A neutral In monovacancy (V_In) (4-fold site) in BaIn2IrPd (space group P4/nmm, No. 129) (periodic cell with 30 atoms) was studied in DFT (r2SCAN), where its average DOS within approximately ±0.4 eV of the Fermi level equals 0.475 states/eV per atom.